a-SiO2 with a surface OH coverage of 4.1 per nm², bis(cyclopentadienyl)ruthenium adsorbed on a full inhibitor layer of trimethoxy(propyl)silane (bound by Si(nPr)(OMe)3 + H* → SiC5H13O2* + CH4O; 2.8 per nm²), less one molecule per cell,, 1.45 nm² surface unit cell by rev-vdW-DF2//r²SCAN+rVV10 (remark: not checked against measurements; one patch of a glass that a learned potential made; the slab has a lower form) => molecular adsorption energy (negative if bound) -0.66 eV